Formula, System, Method, Remark, Wavenumber of the lowest of three localised carbon modes in a rigid host [cm⁻¹], "C vibrational frequency (host atoms fixed, middle of three modes) [cm⁻¹]", "C vib. freq. (highest of 3, fixed host) [cm⁻¹]"
additional C atom in a-Ta4N, "in one cell, at the highest saddle of the easiest endless path, with nearby atoms Ta 2.03, Ta 2.04, Ta 2.25, Ta 2.26, Ta 2.28 Å away", r2SCAN, "a learned potential made the glass; no mode is imaginary here, as the unstable one also moves the host", 209, 477, 748
additional C atom in a-Ta50Si20N30, "one supercell, lowest-energy site, neighbors Ta 2.06, Ta 2.09, Ta 2.23, Ta 2.31, Ta 2.36, Ta 2.44 Å", r2SCAN, "a most stable site has a host atom moved to another place, and a lower one may have been missed; a learned potential made the glass", 416, 498, 823